First-principles data

## BaBi2As in C2/m
LDA results
remark: doubtful: it includes the strain energy of another functional's geometry
formation energy referenced to the C2/m phases of BaAs₃ and BaBi₃: 57.26 meV/atom